* bare Ru(0001), TiI4 adsorbed on a full inhibitor layer of butanethiol (bound by BuSH → C4H9S* + ½ H2; 5.7 per nm²), 1.57 nm² cell: optB88-vdW//r2SCAN+rVV10 (remark: not checked against measurements) ΔE<sub>ads</sub> for the molecularly adsorbed state (negative = stable) -0.90 eV
* clean (110) surface of tungsten, H2O adsorbed on a full inhibitor layer of methanethiol (bound by MeSH → CH3S* + ½ H2; 8.1 per nm²), cell footprint 1.48 nm²: r2SCAN+rVV10 (remark: this method missed its lab check on layers' densities and losses) ΔE<sub>ads</sub> for the molecularly adsorbed state (negative = stable) -0.34 eV
* amorphous SiO<sub>2</sub> surface bearing 4.1 OH groups per nm², H2O adsorbed on a full inhibitor layer of trimethoxy(phenyl)silane (bound by SiPh(OMe)3 + H* → SiC8H11O2* + CH4O; 2.1 per nm²), cell footprint 1.45 nm²: rev-vdW-DF2//r2SCAN+rVV10 (remark: r2SCAN+rVV10 missed its lab check on layers' densities and losses; one patch of a glass that a learned potential made; the slab has a lower form) ΔE<sub>ads</sub> for the molecularly adsorbed state (negative = stable) -0.68 eV
* H/O/TiN(111) with a full O layer on the next-layer N sites and an H:O ratio of 1:3, H sitting on O, methoxo(methyl)bis(methylcyclopentadienyl)hafnium adsorbed, cell footprint 1.62 nm²: rev-vdW-DF2//r2SCAN+rVV10 (remark: not checked against measurements) ΔE<sub>ads</sub> for the molecularly adsorbed state (negative = stable) -1.12 eV
* amorphous HfO<sub>2</sub> surface bearing 6.7 OH groups per nm², GaCl3 adsorbed on a full inhibitor layer of (dimethylamino)trimethylsilane (bound by SiMe3(NMe2) + H* → SiC3H9* + C2H7N; 2.5 per nm²), cell footprint 1.19 nm²: HSE06-D3(BJ)//r2SCAN+rVV10 (remark: not checked against measurements; one patch of a glass that a learned potential made) ΔE<sub>ads</sub> for the molecularly adsorbed state (negative = stable) -2.07 eV
* amorphous Al<sub>2</sub>O<sub>3</sub> surface bearing 7.2 OH groups per nm², WOCl4 adsorbed on a full inhibitor layer of aniline (bound by aniline + OH* → C6H6N* + H2O; 4.5 per nm²), cell footprint 1.11 nm²: optB88-vdW//r2SCAN+rVV10 (remark: not checked against measurements; one patch of a glass that a learned potential made; the slab has a lower form) ΔE<sub>ads</sub> for the molecularly adsorbed state (negative = stable) -0.68 eV
* bare Cu(111), bis(ethylcyclopentadienyl)ruthenium adsorbed on a full inhibitor layer of butylsilane (bound by SiH3(nBu) → SiC4H11* + ½ H2; 6.1 per nm²), 1.48 nm² cell: r2SCAN+rVV10 (remark: not checked against measurements) ΔE<sub>ads</sub> for the molecularly adsorbed state (negative = stable) -0.45 eV
* amorphous Si3N4 with 4.3 NH2 and 4.3 NH per nm², tetrakis(dimethylamido)hafnium adsorbed on a full inhibitor layer of pinacolborane (bound by HBpin + H* → BC6H12O2* + H2; 1.7 per nm²), less one molecule per cell,, 1.16 nm² cell: HSE06-D3(BJ)//r2SCAN+rVV10 (remark: not checked against measurements; crowded by its periodic images; one patch of a glass that a learned potential made; the slab has a lower form) ΔE<sub>ads</sub> for the molecularly adsorbed state (negative = stable) -1.31 eV
* Mo(110) with a (2×1) overlayer of 0.5 ML O in threefold hollow sites, MoCl5 adsorbed, cell footprint 1.12 nm²: RPBE//r2SCAN+rVV10 (remark: not checked against measurements; includes a rearrangement of the surface; the adsorbed molecule has a nearly broken bond) ΔE<sub>ads</sub> for the molecularly adsorbed state (negative = stable) -0.73 eV
* θ-TaN(0001), with a full layer of NH in the places of the next N, MoF6 adsorbed, cell footprint 0.89 nm²: optB88-vdW//r2SCAN+rVV10 (remark: not checked against measurements; includes a rearrangement of the surface; its electronic state is in doubt) ΔE<sub>ads</sub> for the molecularly adsorbed state (negative = stable) -1.46 eV
* bare Pt(111), H2O adsorbed on a full inhibitor layer of trimethoxy(propyl)silane (bound by Si(nPr)(OMe)3 → SiC6H15O3* + ½ H2; 1.8 per nm²), 1.67 nm² cell: optB88-vdW//r2SCAN+rVV10 (remark: r2SCAN+rVV10 missed its lab check on layers' densities and losses) ΔE<sub>ads</sub> for the molecularly adsorbed state (negative = stable) -0.53 eV
* GaN(0001) with 0.75 ML OH + 0.25 ML H<sub>2</sub>O on the surface Ga atoms, tetrakis(dimethylamido)hafnium adsorbed, cell footprint 1.05 nm²: r2SCAN+rVV10 (remark: not checked against measurements; a lower, reacted state exists; the polar slab has an unscreened field; the slab has a lower form) ΔE<sub>ads</sub> for the molecularly adsorbed state (negative = stable) -1.10 eV
* amorphous MoO<sub>3</sub> with an OH density of 4.1 nm⁻², as a model of native Mo oxide, tricarbonyl(trimethylenemethane)ruthenium adsorbed on a full inhibitor layer of bis(dimethylamino)dimethylsilane (bound by SiMe2(NMe2)2 + H* → SiC4H12N* + C2H7N; 2.0 per nm²), cell footprint 1.46 nm²: optB88-vdW//r2SCAN+rVV10 (remark: not checked against measurements; one patch of a glass that a learned potential made) ΔE<sub>ads</sub> for the molecularly adsorbed state (negative = stable) -0.76 eV
* hydrogen-passivated Si<sub>0.5</sub>Ge<sub>0.5</sub>(100)-(2×1) surface with a single H on every dimer atom, MoO2Cl2 adsorbed, cell footprint 1.22 nm²: r2SCAN+rVV10 (remark: not checked against measurements; one random arrangement of the alloy) ΔE<sub>ads</sub> for the molecularly adsorbed state (negative = stable) -0.46 eV
* clean (111) surface of iridium, tricarbonyl(trimethylenemethane)ruthenium adsorbed on a full inhibitor layer of aniline (bound by aniline → aniline*; 1.3 per nm²), less one molecule per cell,, cell footprint 1.59 nm²: optB88-vdW//r2SCAN+rVV10 (remark: not checked against measurements) ΔE<sub>ads</sub> for the molecularly adsorbed state (negative = stable) -2.69 eV
* clean CoSi<sub>2</sub>(111) surface with Si-Co-Si trilayer termination, MoO2Cl2 adsorbed on a full inhibitor layer of aniline (bound by aniline → C6H6N* + H*; 3.6 per nm²), less one molecule per cell,, cell footprint 1.10 nm²: optB88-vdW//r2SCAN+rVV10 (remark: not checked against measurements; includes a rearrangement of the surface) ΔE<sub>ads</sub> for the molecularly adsorbed state (negative = stable) -2.46 eV
* amorphous Ta<sub>2</sub>O<sub>5</sub> surface bearing 4.7 OH groups per nm², MoO2Cl2 adsorbed on a full inhibitor layer of acetylacetone (enol) (bound by Hacac + OH* → C5H7O2* + H2O; 3.1 per nm²), cell footprint 1.27 nm²: rev-vdW-DF2//r2SCAN+rVV10 (remark: not checked against measurements; one patch of a glass that a learned potential made; the adsorbed precursor has a lower state, perhaps behind a barrier; the slab has a lower form) ΔE<sub>ads</sub> for the molecularly adsorbed state (negative = stable) -0.79 eV